First-principles data

According to HISS, Cu-on-Ga substitutional defect near the amorphous Al2O3/amorphous InGa3Zn2O8 heterointerface (0.4 Å into the amorphous InGa3Zn2O8 from interface 1, at a site bonded to 4 O, Fermi level at the VBM of amorphous InGa3Zn2O8, against fcc Cu and α-Ga) (remark: one site in one model; includes a wider rearrangement of the stack; not converged with the cell's size; an unsure charge correction; a broken-symmetry spin state; its depth differs with its charge; a hybrid's energy for a metal is a doubtful reference; not checked against measurements) has a formation energy (charge +4) of -2.99 eV.
At the RPBE//rev-vdW-DF2 level, cyclo[CH2CH2CH2CHCHCH] adsorbed on Pt(111) (remark: the same calculation in rev-vdW-DF2 missed its lab check) shows a formation energy (against CH4(g) and H2(g)) of 6.15 eV.
According to r2SCAN+rVV10//rev-vdW-DF2, atomic hydrogen on the Si-terminated (011) surface of IrSi (lattice axes b < a < c), precovered with 8.9 CH3 per nm² (1.57 nm² cell) (remark: the same calculation in rev-vdW-DF2 missed its lab check on clean surfaces; the layer has a lower arrangement that the search missed) has a formation energy (against H2(g)) of -0.79 eV and a change in adsorption energy from the clean surface (positive if weaker) of -0.26 eV.
According to r²SCAN, the oxygen vacancy (V_O) close to the interface of arsenic-terminated GaAs(001) with Al2O3 (2.2 Å into the amorphous Al2O3 from interface 1, the upper As-terminated (001) face of GaAs against Al2O3, at a site bonded to 4 Al, Fermi level at the VBM of GaAs, against O2 molecules) (remark: one site in one model; includes a wider rearrangement of the stack; not converged with the cell's size; not checked against measurements) has a formation energy (charge 0) of 6.33 eV.
According to HISS, nitrogen vacancy (V_N) in the vicinity of the Si4O5N2/Si(001) interface (1.7 Å into the amorphous Si4O5N2 from interface 1, at a site bonded to 3 Si, Fermi level at the VBM of Si, against N2 molecules) (remark: one site in one model; the carrier is trapped on other atoms nearby; its rebonding leaves an atom further out short of a bond; not checked against measurements) has a formation energy (charge 0) of 4.66 eV.
At the HISS level, near-interfacial O_i defect in an a-Al2O3/a-SiO2 stack (5.6 Å into the amorphous SiO2 from interface 1, bonded to 1 O + 1 Si at charge +1, bonded to 2 Si at charge -2, Fermi level at the VBM of amorphous Al2O3, against O2 molecules) (remark: one site in one model; not converged with the cell's size; not checked against measurements) shows a formation energy (charge +1) of -0.30 eV, a formation energy (charge 0) of 0.39 eV and a formation energy (charge -1) of 4.77 eV.
At the optB88-vdW//rev-vdW-DF2 level, dmpd adsorbed on Ru(10-15) precovered with 13.3 O per nm² (1.35 nm² cell, dmpd: 2,4-dimethylpentadienyl) (remark: the same calculation in rev-vdW-DF2 missed its lab check on clean surfaces; the layer rearranges into a higher form than its reference, and a lower one may exist; the search may have missed a lower arrangement of the layer) shows a formation energy (against CH4(g) and H2(g)) of 5.84 eV and a change in adsorption energy from the clean surface (positive if weaker) of 2.62 eV.
According to r2SCAN+rVV10//rev-vdW-DF2, Al(CH3CH(CH2)CH3)(MeCp) adsorbed on Al-terminated D023-ZrAl3(110) (remark: the same calculation in rev-vdW-DF2 missed its lab check; some starts fell apart, so it may be short-lived) has a formation energy (against Al(s), CH4(g) and H2(g)) of 8.62 eV.
At the HISS level, N-on-O substitutional defect near the amorphous HfO2/amorphous InGa3Zn2O8 heterointerface (0.6 Å into the amorphous InGa3Zn2O8 from interface 1, at a site bonded to 1 Ga + 1 Hf + 1 Zn, Fermi level at the VBM of amorphous InGa3Zn2O8, against N2 molecules and O2 molecules) (remark: one site in one model; not checked against measurements) shows a formation energy (charge 0) of 4.65 eV and a formation energy (charge -1) of 7.75 eV.
According to HISS, V_N near the Si3N4/GaN(1-100) interface (5.2 Å into the amorphous Si3N4 from interface 2, at a site bonded to 3 Si, Fermi level at the VBM of GaN, against N2 molecules) (remark: one site in one model; its rebonding leaves an atom further out short of a bond; not checked against measurements) has a formation energy (charge +3) of -6.61 eV and a formation energy (charge +2) of -3.41 eV.
At the RPBE//rev-vdW-DF2 level, SiHI2 on NiSi2(111) with Si termination and an Ni precoverage of 15.6 per nm² (1.15 nm² cell) (remark: the same calculation in rev-vdW-DF2 missed its lab check on clean surfaces) shows a formation energy (against HI(g), SiH4(g) and H2(g)) of -2.71 eV and a change in adsorption energy from the clean surface (positive if weaker) of -1.18 eV.
At the HSE level, Cl_i defect in amorphous Ga-Zn oxide, cation ratio Ga:Zn = 1:1 (at a site where it rests at charge -1 as a chloride ion, with Cl bonded to Zn at 2.39 Å, Zn at 2.41 Å, Fermi level at the conduction band minimum, against ½Cl2) (remark: a learned potential made the glass; not checked against measurements; one site in one model) shows a formation energy (charge -1) of -1.71 eV.
According to RPBE//rev-vdW-DF2, cyclo[CH2CH2CH2CH2CH] adsorbed on Al-terminated NiAl(100) (remark: the same calculation in rev-vdW-DF2 missed its lab check) has a formation energy (against CH4(g) and H2(g)) of 4.36 eV.
At the optB88-vdW//rev-vdW-DF2 level, AlH(N(CH3)2) adsorbed on Al/Cu-terminated θ-CuAl2(101) (remark: the same calculation in rev-vdW-DF2 missed its lab check) shows a formation energy (against Al(s), CH4(g), NH3(g) and H2(g)) of 0.46 eV.
According to rev-vdW-DF2, the cyclic adsorbate cyclo[CH2CH2CH2CHCH2CH2CHCH] on an Ir(100) slab (remark: this method missed its lab check) has a formation energy (against CH4(g) and H2(g)) of 5.26 eV.
At the RPBE//rev-vdW-DF2 level, CH2CHCCH2 adsorbed on Mo(110) with an O precoverage of 8.0 nm⁻² (1.12 nm² cell) (remark: the same calculation in rev-vdW-DF2 missed its lab check on clean surfaces; the layer rearranges into a higher form than its reference, and a lower one may exist) shows a formation energy (against CH4(g) and H2(g)) of 4.82 eV and a change in adsorption energy from the clean surface (positive if weaker) of 1.20 eV.